First-principles data

rev-vdW-DF2//r²SCAN+rVV10 gives the reaction MoF6 → MoF5* + F* on HfO₂(1̄11) (monoclinic, hydroxylated, terminal OH 2.3/nm², bridging OH 2.3/nm²) (1.31 nm² of surface per supercell) (remark: r2SCAN+rVV10 missed its lab check on barriers; a higher saddle may lie on the way; an unconfirmed saddle; includes a rearrangement of the surface; other bonds change too; the adsorbed and transition states count from slightly different forms of the surface; the adsorbed molecule has a nearly broken bond) a reaction barrier from the adsorbed state of 0.76 eV.